Calculated properties

When Cd1 Hg3 Mg1 Te6 Zn1 in P1, no. 1 is calculated with r²SCAN (remark: doubtful: it includes the strain energy of another functional's geometry), the mixing energy relative to Cd2Hg3ZnTe6 and Mg2Hg3ZnTe6 in the Cm structure is 0.438 meV/atom.